Crystal & Space group & Method & Enthalpy of formation [eV per atom] \\
\hline
orthorhombic RbVBr3 & C2221 & r2SCAN+rVV10 & -1.57 \\